formula & space group & measured & theory & shear modulus [GPa] & E-modulus [GPa] \\
\hline
Li2TiN2 & Pmma & - & DFT-r2SCAN & 65 & 163 \\
LiLa2SbO6 & P21/c & - & DFT-r2SCAN & 58 & 144 \\
Al₂SnS₄ & I4, #79 & - & DFT-r2SCAN & 22 & 52 \\
α-tellurium dioxide & P4₁2₁2, #92 & shear modulus = 20.15 GPa (tetragonal, 298 K, Hill average from single-crystal constants, ultrasonic pulse), Young's modulus = 45 GPa & DFT-r2SCAN & 20 & 52 \\
magnesium metavanadate & C2/c, #15 & - & r2SCAN+U & 34 & 85 \\
TiRuO₄ & Cmmm, #65 & - & DFT-r2SCAN & 110 & 287 \\
Sc2HfPd2Sn & I41/amd & - & DFT-r2SCAN & 60 & 154 \\
Si₃SbAs₂ & C2/m, #12 & - & r2SCAN+D4 & 20 & 48 \\